Simulation summary

Task: estimate the rev-vdW-DF2 result for a neutral As vacancy (site 3 of 7) in InGa$_{4}$Al$_{2}$As$_{7}$ in R3m, rhombohedral (42-atom simulation cell) (remark: doubtful).
Answer: net μ$_{spin}$ per cell 0.375 μB and largest atomic spin magnetic moment 0.022 μB

Q: What does optB88-vdW give for MgLu$_{2}$Ge$_{2}$ in P4/mbm, tetragonal?
A: The average DOS within approximately ±0.2 eV of the Fermi level is 0.266 states/eV per atom.

Task: estimate the PET-OMat-S (machine-learned potential) result for the (110) LuFeNO surface in P4/mmm, tetragonal (4.6 Å slab).
Answer: E$_{surf}$ 0.8 J/m²

Q: What does PBEsol give for a neutral interstitial H atom in LuSBr in Pmmn, orthorhombic (24-atom simulation cell)?
A: The calculated largest gap near E$_{F}$ is 1.258 eV and the calculated E$_{gap}$ (HOMO-LUMO) is 0.388 eV.

Q: What does rVV10 give for Pt$_{3}$TeS$_{5}$ in Cm, monoclinic?
A: The bulk modulus is 50 GPa.

Task: estimate the HSE06 result for LaPd$_{2}$Hg$_{2}$ in Fmmm, orthorhombic.
Answer: calculated bandgap 0.0 eV

Task: estimate the PBEsol result for a (001) film of Hf$_{2}$O (approximately 8 Å thick).
Answer: average DOS within approximately ±0.2 eV of the Fermi level 0.672 states/eV per atom

Q: What does PBEsol give for C substituting for N (site 3 of 3) in WMo4N5 in P-6m2 (1 in 20)?
A: The average DOS within approximately ±0.4 eV of the Fermi level is 0.531 states/eV per atom.

Q: What does PET-MAD-S 1.6 (machine-learned potential) give for the (010) Sr$_{5}$CaZn$_{6}$ surface in Cmmm, orthorhombic (8.0 Å slab)?
A: The E$_{surf}$ is 0.6 J/m².

Task: estimate the rSCAN result for Ca2CdAsSb in Cmc21.
Answer: calculated minimum direct band gap 1.051 eV

Q: What does r2SCAN+D3(BJ)-ATM+SOC give for the (100) Zr$_{5}$Cu$_{2}$Al surface in I4/mmm, tetragonal (10.7 Å slab) (remark: doubtful: it includes the strain energy of another functional's geometry)?
A: The E$_{surf}$ is 1.9 J/m².

Task: estimate the AM05 result for the (100) Zr$_{3}$Ta$_{2}$C$_{5}$ surface in C2/m, monoclinic (4.7 Å slab) (remark: doubtful: it includes the strain energy of another functional's geometry).
Answer: E$_{surf}$ 4.5 J/m²

Q: What does r2SCAN+D3(BJ)-ATM give for a neutral H vacancy in Cs$_{2}$PdH$_{2}$ in I4/mmm, tetragonal (25-atom simulation cell)?
A: The net μ$_{spin}$ per cell is 1 μB and the largest atomic spin magnetic moment is 0.049 μB.

Q: What does PBEsol give for C on the B site in Pt$_{3}$B in P222$_{1}$, orthorhombic (1/8 substitution)?
A: The average DOS within approximately ±0.4 eV of the Fermi level is 0.457 states/eV per atom.

Task: estimate the HSE06 result for a (010) film of Fe$_{2}$C (approx. thickness 10 Å, Mn instead of the outermost Fe).
Answer: net magnetization 1.6 μB/atom

Task: estimate the r2SCAN result for the (100) TiFe$_{2}$Al$_{5}$ surface in I4/mmm, tetragonal (9.8 Å slab).
Answer: average DOS within approximately ±0.2 eV of the Fermi level 0.435 states/eV per atom, electron spin polarization in an energy window around E$_{F}$ -24.04 % and largest atomic spin magnetic moment 2.672 μB

Task: estimate the MACE-MPA-0 (machine-learned potential) result for PtNiCu$_{2}$ in P4mm, tetragonal.
Answer: average volume per atom 13 Å3/atom

Q: What does rVV10 give for NbSeSI$_{2}$ in P$\bar{1}$, triclinic?
A: The calculated minimum direct band gap is 1.220 eV.

Q: What does HSE06 give for neutral Zr on the Cu site in ZrCu$_{4}$Zn in F$\bar{4}$3m, cubic (24-atom simulation cell)?
A: The average DOS within approximately ±0.4 eV of the Fermi level is 0.374 states/eV per atom.

Q: What does r2SCAN+D4 give for the (110) SrAg$_{3}$Ga$_{2}$ surface in C2/m, monoclinic (8.2 Å slab) (remark: doubtful: it includes the strain energy of another functional's geometry)?
A: The E$_{surf}$ is 1.0 J/m².

Q: What does optB86b-vdW give for a neutral W vacancy in TaNbW$_{2}$S$_{8}$ in P$\bar{6}$m2, hexagonal (48-atom supercell, referenced to the pure elements) (remark: doubtful: it includes the strain energy of another functional's geometry)?
A: The formation energy E$_{f}$ is 6.2 eV.

Task: estimate the r2SCAN result for MoCu$_{4}$ in I4/mmm, tetragonal.
Answer: lattice parameter along the a axis 2.563 Å, c-axis lattice parameter 18.73 Å, density ρ 9.450 g/cm^3, mean nearest-neighbor separation 2.532 Å and minimum distance between any two atoms 2.518 Å

Task: estimate the r2SCAN+D3(BJ)-ATM result for the (010) surface of Ta5Pt in Cmmm (13.5 Å film).
Answer: E$_{vac}$ − E$_{F}$ 4.7 eV

Q: What does HISS give for the (10$\bar{1}$0) Sr$_{2}$Ni$_{4}$GeSi surface in P$\bar{3}$m1, trigonal (10.5 Å slab) (remark: doubtful)?
A: The average DOS within approximately ±0.2 eV of the Fermi level is 0.371 states/eV per atom.